[r2SCAN + dilute-defect thermodynamics] OsSi (Pm3̄m), off-stoichiometric, +0.2 at.% Si (remark: this method missed its lab check on diffusion in compounds; uses lower magnetic states in which it wasn't relaxed): effective activation energy for Os vacancy-mediated diffusion at 300 °C (formation + migration) = 4.76 eV, effective activation energy for Si vacancy-mediated diffusion at 300 °C (formation + migration) = 3.81 eV, apparent diffusion activation energy at 300 °C, Os antisite–vacancy complex mechanism, formation plus migration = 9.58 eV, apparent diffusion activation energy at 300 °C, Si antisite–vacancy complex mechanism, formation plus migration = 3.85 eV, E_a = E_f + E_m for diffusion by the Si interstitial mechanism at 300 °C, effective value = 5.94 eV